DFT results

Formula  Space group  System  Functional  Remark  Result  expt.
cubic LiReO₄  I4̄3m, #217  -  r2SCAN meta-GGA  -  formation enthalpy -1.97 eV/atom  LiReO4 (phase not stated): formation enthalpy = -253.4 kcal/mol (298 K)
tetragonal LaFe₄Si₂  I4/mmm, #139  -  r2SCAN meta-GGA  -  atomic volume 14.6 Å3/atom  -
orthorhombic NaZnBi  Pnma, #62  (101) surface plane  r²SCAN+rVV10  -  work function 3.30 eV  -
rhombohedral ZnGeSb₂  R3m, #160  -  r²SCAN+rVV10  -  formation enthalpy 0.03 eV/atom  -
triclinic GaGeF₇  P1̄, #2  -  r²SCAN+rVV10  -  net magnetic moment μ 0.00 Bohr magnetons per atom  -
orthorhombic In₄As₂S₃  Cmc2₁, #36  -  r²SCAN+rVV10  -  formation enthalpy -0.53 eV/atom  -
orthorhombic Cr₃SiP₂  Pnma, #62  -  r2SCAN meta-GGA  -  maximum on-site magnetic moment 2.35 Bohr magnetons; magnetization 0.00 T; absolute spin polarisation at the Fermi level 0.00 %; energetic preference for ferromagnetism over the lowest-lying alternative ordering -118 meV per magnetic atom  -
B₂O₃-II  -  -  r²SCAN0  -  net magnetic moment μ 0.00 Bohr magnetons per atom  -
Fr3OI  Pm-3m  (210) surface  r2SCAN meta-GGA  perhaps lowered by a distortion  surface formation energy 0.12 J/m^2  -
TiMoCo2Ge2  P-42c  (102) surface, no spin  r²SCAN+rVV10  may be polar  surface formation energy 2.85 J/m^2  -
triclinic YMn₂Co  P1̄, #2  -  r2SCAN meta-GGA  -  maximum on-site magnetic moment 3.44 Bohr magnetons; magnetization 0.00 T; absolute spin polarisation at the Fermi level 0.00 %; energetic preference for ferromagnetism over the lowest-lying alternative ordering -169 meV per magnetic atom  -
monoclinic CoThCl₆  P2/c, #13  -  r²SCAN+U+rVV10  -  density 4.25 g/cm³; formation energy ΔE_cp relative to the most competing phases 59 meV/atom  -
cubic Fe₃AlN₄  P4̄3m, #215  -  r2SCAN meta-GGA  -  compression modulus 179 GPa  -
monoclinic Cs₄SnGe₆Si₂  Cm, #8  -  r²SCANh  -  formation enthalpy -0.17 eV/atom  -
tetragonal MgAu  I4₁/amd, #141  -  r2SCAN meta-GGA  -  density 10.58 g/cm³; formation energy ΔE_cp relative to the most competing phases 59 meV/atom; atomization energy per atom 3.12 eV/atom; electronic density of states at the Fermi level N(E_F) 0.19 per eV per atom  -
tetragonal TlAgMoS₄  I4̄, #82  -  AFQMC on cohesion (with the RPA's size correction)  -  AFQMC cohesive energy 3.81 eV/atom; relative correlation contribution to the cohesive energy 67 %  -
CaNb4O6  P4/mmm  -  r2SCAN meta-GGA  -  net magnetic moment μ 0.00 Bohr magnetons per atom  -
cubic MnCoAs  F4̄3m, #216  (110) surface plane  r2SCAN meta-GGA  -  work function 4.45 eV  -
monoclinic MgSc₂S₄  C2/m, #12  -  r2SCAN meta-GGA  -  formation enthalpy -2.00 eV/atom  -
Heusler Co₂VSi  -  -  r2SCAN meta-GGA  -  formation enthalpy -0.47 eV/atom  -
triclinic Sr₂IrSiSe₆  P1̄, #2  -  r2SCAN meta-GGA  -  formation enthalpy -1.18 eV/atom  -
rhombohedral CoSnO₄  R3̄m, #166  -  r²SCAN+U+rVV10  the magnetic order is undecided  net magnetic moment μ 0.17 Bohr magnetons per atom  -
rhombohedral Ba₄Ni₂ScRuO₁₂  R3m, #160  -  r²SCAN+U  -  formation enthalpy -2.35 eV/atom  -
cubic SnSe₂  Pa3̄, #205  -  r²SCAN+rVV10  -  density 5.27 g/cm³; formation energy ΔE_cp relative to the most competing phases 224 meV/atom; atomization energy per atom 3.18 eV/atom; electronic density of states at the Fermi level N(E_F) 0.09 per eV per atom  SnSe2 (P-3m1): cohesive energy = 3.03 eV per atom (heats of formation); SnSe2 (trigonal, P-3m1): density = 6.01 g/cm³